DFT results

| Formula | Symmetry | System | Method | Result |
|---|---|---|---|---|
| trigonal ordered GaTe0.5Se0.5 | P3m1, trigonal | ultrathin sheet, 2-layer | PBE+D3(BJ) | mean NN distance 2.513 Å; thickness excluding van der Waals radii 12.87 Å; average layer-to-layer distance 7.846 Å |
| monoclinic ordered Si0.5Ge2.5N4 | Pm, monoclinic | neutral Ge monovacancy (site 3 of 5), 28 atoms per supercell | PBEsol | computed widest band gap in the vicinity of the Fermi level 1.625 eV; computed gap between the highest occupied and lowest unoccupied levels 0.000 eV |
| orthorhombic InGaAlAs3 | Imm2, orthorhombic | - | MACE-MPA-0 (machine-learned potential) | atomic volume 25.5 Å^3/atom |
| orthorhombic TiNiGe2 | Pmn2_1, orthorhombic | (100) surface plane, 5.8 Å thin film | PBEsol | mean NN distance 2.477 Å; film thickness t from the outermost nuclear positions 4.312 Å; shortest interatomic distance 2.343 Å |